{"formula": "Mo2Cr2CN3", "sg": "P3m1, no. 156", "case": "(10-10) in-plane biaxial strain of +1.5%, no out-of-plane cell relaxation", "xc": "DFT (r2SCAN)", "remark": "doubtful", "mean density of states in a window of roughly ±0.2 eV centred on E_F [states/eV per atom]": 0.480}
{"formula": "MoRu2Ir2Al4", "sg": "P3m1, no. 156", "case": "uniaxial [0001] strain of -1.5%", "xc": "DFT-PBEsol", "mean density of states in a window of roughly ±0.2 eV centred on E_F [states/eV per atom]": 0.782, "ΔE vs. the undeformed cell [meV per atom]": 1.135, "tension-positive uniaxial stress [GPa]": -1.103}
{"formula": "BaSrFeBiO6", "sg": "F-43m, no. 216", "xc": "DFT-PBE", "remark": "not the ground state; doubtful", "mean density of states in a window of roughly ±0.2 eV centred on E_F [states/eV per atom]": 0.040, "DOS spin polarization near E_F [%]": 34.12}
{"formula": "bcc Fe", "sg": "Im-3m", "xc": "DFT-PBE", "mean density of states in a window of roughly ±0.2 eV centred on E_F [states/eV per atom]": 0.969, "Fermi velocity averaged over the Fermi surface [10⁵ m/s]": 3.975, "DOS spin polarization near E_F [%]": 46.42, "largest on-site spin moment [μB]": 2.166, "lab value": "ordered moment 2.175 μB (α, for Fe, 300 K, spin moment)"}
{"formula": "MnFePd3Ni3", "sg": "P-4m2, no. 115", "case": "uniaxial [110] strain of +1%", "xc": "DFT-PBE", "mean density of states in a window of roughly ±0.2 eV centred on E_F [states/eV per atom]": 0.688, "DOS spin polarization near E_F [%]": -55.09, "largest on-site spin moment [μB]": 3.606, "ΔE vs. the undeformed cell [meV per atom]": 0.894, "tension-positive uniaxial stress [GPa]": 2.086}
{"formula": "Mn3AlC", "sg": "Pm-3m, no. 221", "xc": "DFT (r2SCAN)", "mean density of states in a window of roughly ±0.2 eV centred on E_F [states/eV per atom]": 0.548, "DOS spin polarization near E_F [%]": -36.96, "largest on-site spin moment [μB]": 3.232, "lab value": "ordered moment 1.25 μB (perovskite type, for Mn)"}
{"formula": "YFe3GaBi", "sg": "P-6m2", "xc": "DFT-PBEsol", "remark": "not the ground state", "mean density of states in a window of roughly ±0.2 eV centred on E_F [states/eV per atom]": 0.931, "DOS spin polarization near E_F [%]": -13.21, "largest on-site spin moment [μB]": 2.000}
{"formula": "KLaRu2O6", "sg": "P4/mmm", "xc": "DFT-PBEsol", "mean density of states in a window of roughly ±0.2 eV centred on E_F [states/eV per atom]": 0.732, "DOS spin polarization near E_F [%]": 13.86, "largest on-site spin moment [μB]": 0.302}
{"formula": "ScTaGa2As2", "sg": "F222, no. 22", "case": "(100)-plane biaxial strain: +1.5%", "xc": "DFT-PBEsol", "mean density of states in a window of roughly ±0.2 eV centred on E_F [states/eV per atom]": 0.414, "ΔE vs. the undeformed cell [meV per atom]": 5.876, "average in-plane stress (tensile positive) [GPa]": 3.725}
{"formula": "Au8S", "sg": "F-43m, no. 216", "case": "at 2 gigapascals", "xc": "vdW-DF2", "mean density of states in a window of roughly ±0.2 eV centred on E_F [states/eV per atom]": 0.134}
{"formula": "A15 V3Si", "xc": "DFT-PBEsol", "mean density of states in a window of roughly ±0.2 eV centred on E_F [states/eV per atom]": 1.491}
{"formula": "ScTe2Sb3Se", "sg": "R3m, no. 160", "case": "in the unit cell of ScTe2Bi3Se", "xc": "PBE+D3(BJ)", "mean density of states in a window of roughly ±0.2 eV centred on E_F [states/eV per atom]": 0.585}
{"formula": "Cu4In", "sg": "P-6m2, no. 187", "xc": "DFT-PBEsol", "mean density of states in a window of roughly ±0.2 eV centred on E_F [states/eV per atom]": 0.283}
{"formula": "ordered NiS0.5Se0.5", "sg": "R-3m, no. 166", "xc": "DFT-PBEsol", "mean density of states in a window of roughly ±0.2 eV centred on E_F [states/eV per atom]": 0.639, "Fermi velocity averaged over the Fermi surface [10⁵ m/s]": 4.949, "G_VRH [GPa]": 44.23, "Young's modulus (Voigt–Reuss–Hill average) [GPa]": 120.5, "C11 [GPa]": 208.3, "C12 [GPa]": 113.8}
{"formula": "ordered Zr0.25Ti0.75N", "sg": "R-3m, no. 166", "xc": "SCAN", "mean density of states in a window of roughly ±0.2 eV centred on E_F [states/eV per atom]": 0.395}
{"formula": "AuBi3", "sg": "P4/mmm, no. 123", "xc": "WC", "mean density of states in a window of roughly ±0.2 eV centred on E_F [states/eV per atom]": 0.468, "Fermi velocity averaged over the Fermi surface [10⁵ m/s]": 11.04}
{"formula": "CdGeS3", "sg": "R3m, no. 160", "xc": "DFT (LDA)", "mean density of states in a window of roughly ±0.2 eV centred on E_F [states/eV per atom]": 0.435}
{"formula": "CoZnOS", "sg": "P3m1, no. 156", "case": "(0001)-plane biaxial strain: -2.4%", "xc": "DFT-PBE", "mean density of states in a window of roughly ±0.2 eV centred on E_F [states/eV per atom]": 0.378, "Fermi velocity averaged over the Fermi surface [10⁵ m/s]": 2.004, "DOS spin polarization near E_F [%]": -67.36, "largest on-site spin moment [μB]": 2.505}
{"formula": "rock-salt LaSb", "sg": "Fm-3m", "case": "+1% biaxial strain in the (001) plane", "xc": "DFT-PBEsol", "remark": "doubtful", "mean density of states in a window of roughly ±0.2 eV centred on E_F [states/eV per atom]": 0.168}
{"formula": "ordered Hf0.5Zr0.5Mo2", "sg": "F-43m, no. 216", "case": "at 5 gigapascals", "xc": "DFT-PBEsol", "mean density of states in a window of roughly ±0.2 eV centred on E_F [states/eV per atom]": 0.534}
{"formula": "rock-salt HfC", "case": "uniaxial [001] strain of +0.5%", "xc": "AM05", "mean density of states in a window of roughly ±0.2 eV centred on E_F [states/eV per atom]": 0.144, "ΔE vs. the undeformed cell [meV per atom]": 0.486, "tension-positive uniaxial stress [GPa]": 2.521}
{"formula": "YSi2", "sg": "P6/mmm, no. 191", "case": "(0001)-plane biaxial strain: +1%", "xc": "DFT-PBEsol", "mean density of states in a window of roughly ±0.2 eV centred on E_F [states/eV per atom]": 0.611, "ΔE vs. the undeformed cell [meV per atom]": 2.145, "average in-plane stress (tensile positive) [GPa]": 2.012}
{"formula": "SnTiC2", "sg": "R-3m, no. 166", "case": "at 6 gigapascals", "xc": "WC", "mean density of states in a window of roughly ±0.2 eV centred on E_F [states/eV per atom]": 0.204, "Fermi velocity averaged over the Fermi surface [10⁵ m/s]": 5.166}
{"formula": "fcc Ti", "xc": "PBE+rVV10L", "mean density of states in a window of roughly ±0.2 eV centred on E_F [states/eV per atom]": 1.702, "structural energy difference ΔE relative to the bcc phase [meV per atom]": -50.21}